Q: What does ωB97X-D3(BJ) give for gaseous (CH2SiCl2)2⁻ (doublet, anion of: 1,1,3,3-tetrachloro-1,3-disilacyclobutane)?
A: The lowest Cl Hirshfeld atomic charge is -0.32 e, the most positive Hirshfeld charge on a single Cl atom is -0.17 e, the lowest Si Hirshfeld atomic charge is 0.16 e, the most positive Hirshfeld charge on a single Si atom is 0.32 e, the Hirshfeld charge q(CH$_{2}$) per group is -0.26 e and the lowest Hirshfeld atomic spin density among the Cl atoms is 0.01.

Q: What does ωB97X-D3(BJ) give for gaseous CH3CCl3⁻ (doublet, in loosely held pieces, anion of: 1,1,1-trichloroethane)?
A: The lowest Cl Hirshfeld atomic charge is -0.85 e, the most positive Hirshfeld charge on a single Cl atom is -0.03 e, the lowest Hirshfeld atomic spin density among the Cl atoms is 0.00 and the maximum Hirshfeld net spin (α − β) at any one chlorine centre is 0.14.